Simulation summary

Task: estimate the r2SCAN meta-GGA result for Sr₂Mg₂Zn₃AuGa₄ [Cm].
Answer: avg. distance from Zn to its 3 NNs 2.530 Å and avg. distance from Au to its 3 NNs 2.574 Å

Q: What does mBEEF give for the (100) surface of Sr2TeH2 [I4/mmm] (8.2 Å film) (remark: doubtful: it includes the strain energy of another functional's geometry)?
A: The surface energy per unit area is 0.77 J/m^2.

Q: What does GAM give for a (11-20)-oriented surface of Sr₂CN₂F₂ [P-3m1] (4.0 Å thin film)?
A: The ionization potential (IP) is 4.43 eV.

Q: What does r2SCAN+SOC give for a Cd substitutional on Ag (CdAg) in silver(I) nitrate (AgNO₃) [P2₁2₁2] (1 out of 8)?
A: The substitution energy is -0.19 eV.